Computed values

* zinc-blende ZnS (space group F-43m), Cl on S's site next to interstitial H, charge 0, atom: Cl with 4 Zn at 2.36 to 2.79 Å, part of the defect: r²SCAN ΔSCF (remark: such values missed their lab check, which had only other elements) core-level Cl 2p binding-energy shift (relative to Cl on S's site at charge +1) -1.09 eV, initial-state part of the Cl 2p shift (relative to Cl on S's site at charge +1) -1.18 eV, final-state (screening) part of the Cl 2p shift (relative to Cl on S's site at charge +1) 0.09 eV
* Si(OEt)4 adsorbed on fluorinated rutile SnO2(110), with 4.7 terminal F and 4.7 bridging F per nm², 0.78 intact molecules per nm²: r²SCAN+rVV10 (remark: the gap nearly closes, so it's sensitive to the cell and method) shortest nonbonded distance from adsorbate H to surface F 2.32 Å, largest change in C-O bond length on adsorption 0.017 Å
* amorphous In-Ga-Zn-O (In:Ga:Zn = 3:1:1), O atom (bonded to 4 In; to 3 In without the defect; 3.95 Å from the defect) at interstitial H (charge -1; as a hydroxyl; nearest metals In at 2.4 Å, In at 2.7 Å, In at 2.7 Å, In at 3.0 Å and Ga at 3.2 Å): r2SCAN (remark: not checked against measurements; a learned potential made the glass; the structure isn't a minimum in HSE06; it may ionize in a larger cell; metals trap two of the electrons, and in HSE06 such forms are almost never as stable as charge +1; without the cell's charged background, about 0.2 eV higher per unit of positive charge; with the core hole its sign may differ) initial-state O 1s binding-energy shift (relative to its element's mean in the defect-free film) -0.43 eV, initial-state O 1s binding-energy shift (relative to the same atom without the defect) 0.12 eV
* reaction Co(tmeda)Cl2* → CoCl2* + tmeda* on Si-terminated CoSi2(111) precovered with 8.1 Cl per nm², 1.49 nm² cell, tmeda: tetramethylethylenediamine: harmonic transition-state theory on rev-vdW-DF2 (remark: this method missed its lab check on clean surfaces' barriers; the surface itself rearranges; only an estimate, as no saddle converged; may be too fast, as any rise to the separated fragments isn't counted) log10 of the forward rate constant in s⁻¹ (200 °C) -8.0, log10 of the forward rate constant in s⁻¹ (300 °C) -3.9, log10 of the forward rate constant in s⁻¹ (400 °C) -1.0, log10 of the reaction probability per collision from the gas (300 °C, if the layer doesn't block it) -14.3
* HfC (space group Fm-3m, #225), Mo_Hf defect: r2SCAN Bader charge of Mo 1.59 e, magnetic moment of Mo 0 μB, relaxation volume -5.6 Å³, shortest Mo-C distance 2.26 Å
* hexagonal La₂O₃ (space group P-3m1, #164), Ge_La-N_O associate, ground-state structure at each charge state q: HSE06 (remark: the supercell may bias an open shell's anisotropy; not checked against measurements) lowest principal value of the elastic dipole (positive if it expands the crystal) (charge +3, Fermi level at the valence band top) -4.3 eV, middle principal value of the elastic dipole (positive if it expands the crystal) (charge +3, Fermi level at the valence band top) 4.8 eV, highest principal value of the elastic dipole (positive if it expands the crystal) (charge +3, Fermi level at the valence band top) 8.6 eV
* monoclinic HfO2 (space group P21/c), Zr on Hf's site next to a vacancy of O, charge +1, spin 1/2, on the O site with 3 Hf at a mean 2.08 Å, about C1 symmetry, nucleus: O with 3 Hf at 2.04 to 2.17 Å, 3.73 Å from the atom with the most spin: HSE06 isotropic ¹⁷O hyperfine coupling a -8.57 MHz, axial ¹⁷O hyperfine coupling b (A∥ = a + 2b) -1.60 MHz, quadrupole coupling eQVzz/h of ¹⁷O 1.18 MHz, field-gradient asymmetry η 0.63, net spin on the atom (in its Voronoi cell) 0.035 electrons, net s spin on the atom (in its PAW sphere) 0.001 electrons
* gas-phase dissociative electron attachment e⁻ + La(OH)(OEt)2 → La(OEt)2⁻ + OH: ωB97M-V//ωB97X-D3(BJ) (remark: not checked against measurements) thermochemical threshold energy at 0 K 4.60 eV
* normal spinel MgAl₂O₄, Ru_Al defect: HSE06 (remark: a further charge may be stable) highest stable charge 2 e, lowest stable charge -1 e
* AlN, Zn_Al-Hᵢ associate, charge -1, spin 1/2, about Cs symmetry, nucleus: N with 4 Al at 1.87 to 1.92 Å and 1 H at 2.14 Å, 2.14 Å from the atom with the most spin: HSE06 (remark: this charge is never the stable one) principal ¹⁴N hyperfine value (smallest in size) 8.84 MHz, principal ¹⁴N hyperfine value (middle in size) 8.84 MHz, principal ¹⁴N hyperfine value (largest in size) 17.9 MHz, core-polarization part of the isotropic ¹⁴N hyperfine coupling -2.63 MHz
* InP, Mg_In-Vac_P associate, charge +1, spin 1/2, about C3v symmetry, nucleus: P with 4 In at 2.52 to 2.59 Å, 2.52 Å from the atom with the most spin, mean of 6 alike: PBEsol on HSE06 geometries (remark: this charge is never the stable one) net spin on the atom (in its Voronoi cell) 0.018 electrons
* bare Ti(0001) surface, ordered monolayer of the phosphonic acid C8H19O3P (R-PO(OH)2 → RPO3H* + ½ H2, R = octyl), 4.49 molecules/nm², 1 per cell: optB88-vdW on rev-vdW-DF2 geometries (remark: not checked against measurements; r2SCAN+rVV10's magnetism here may be an artefact; without spin, though the layer may be magnetic) reaction energy per molecule (from the uncoated surface and the gas, negative if favourable) -4.87 eV
* Si(110) covered with hydrogen except at the reacting site, band of the Si-Si stretch of SiH3 bonded to Si (mixed with the motion of the slab's own bonds; one mode per cell) at the reacting site before the step SiH3* → SiH* + H2(g) (at two bonded surface atoms (Si-SiH3 and Si-H)), 1.3 nm² supercell: r²SCAN+rVV10 (remark: not checked against measurements; less sure, as it couples to atoms that were held) infrared intensity (per cell, field normal to the surface) 0.1 km/mol
* zinc-blende Si₀.₅Ge₀.₅, B_Si-Vac_Si associate, ordered alloy host, Cs-symmetric defect with charge 0: PBEsol at r²SCAN's lattice (remark: the cell may be too small; may depend on the cell's size and k-points) mean distance from B to 4 Ge neighbours (for the defect's B) 2.131 Å
* Ti₄₅Al₃₀N₂₅ (amorphous), quenched from the liquid, stationary atoms: PBEsol + Kubo-Greenwood (remark: the same calculation in r2SCAN missed its lab check on glasses; a learned potential made the glass) residual resistivity 211 μΩ cm
* an O vacancy near the interface of amorphous SiO2 on β-Ga2O3(-201), 1.7 Å into the β-Ga2O3 from interface 1, total charge +2, reaction: H in the O vacancy + H on a nearby anion → the vacancy + H2: r2SCAN (remark: one path at one site in one model; the reactants have a lower arrangement; only H's modes are counted; not checked against measurements) zero-point correction to the forward barrier (with hydrogen) -0.144 eV, zero-point correction to the forward barrier (with deuterium) -0.102 eV, zero-point correction to the reverse barrier (with hydrogen) -0.046 eV, zero-point correction to the reverse barrier (with deuterium) -0.032 eV, zero-point correction to the reaction energy (with hydrogen) -0.098 eV, zero-point correction to the reaction energy (with deuterium) -0.069 eV